DFT results

ScBeSi in I4_1md was studied in r2SCAN, where its ρ(300 K) for 8 nm × 8 nm wire (r2SCAN, SOC-corrected where applicable) equals 29.8 micro-ohm cm, its electron Drude lifetime τ_D at room temperature from r2SCAN, with spin–orbit correction if any equals 13.7 fs, its r2SCAN Ziman electron-phonon resistivity at 77 K, SOC-corrected where applicable equals 1.15 micro-ohm cm, its r2SCAN plasma energy including any spin-orbit correction equals 4.57 eV, its d ln ρ_e-ph/dT at room temperature (r2SCAN, SOC-corrected where applicable) equals 0.426 % per K and its ρ_max/ρ_min over directions (r2SCAN, SOC-corrected where applicable) equals 1.14.

Ba2In3GaP4 in P3m1 (start: r²SCAN, carriers: holes) was studied in G0W0 from r²SCAN, where its G0W0 hole effective mass along the lightest direction equals 0.08 m0, its m_h* (G0W0, heaviest direction) equals 0.45 m0, its assured DOS mass m_d* for holes from G₀W₀ equals 0.24 m0, its hole complexity factor (G0W0) equals 1.6 and its assured N_v*K* for holes from single-shot GW equals 1.6.

Within phonons alone in r²SCAN, at 300 K, Cs2LaS2 in R-3m (spin-orbit: if heavy) is found to have a phonon contribution to the electrical resistivity at room temperature at the r2SCAN level, with any spin-orbit coupling (SOC) correction included of 46.80 micro-ohm cm and a r2SCAN electron mean free path at room temperature, including any spin-orbit correction of 15.0 nm.

Na3SnBi2 in P4/mmm was studied in r²SCAN+rVV10, where its density ρ equals 6.20 g/cm³, its E_hull (compound itself excluded from the hull) equals 41 meV atom⁻¹, its cohesion energy equals 2.31 eV per atom and its DOS at the Fermi level equals 0.39 per eV per atom.